First-principles data

formula, space group, system, functional, remark, mass-weighted displacement ΔQ between the charge states (+2/+1) [amu^½ Å], largest displacement of an atom between the charge states (+2/+1) [Å]
monoclinic hafnium oxide, P2_1/c, "F at the O position next to an O vacancy, O sites: CN = 3 to Hf, d_avg = 2.08 Å, and CN = 3 to Hf, d_avg = 2.08 Å, M = 1 μB (q = +2), 0 μB (q = +1), metastable at q = +1", HISS, the pair isn't bound at some charges, 3.43, 0.16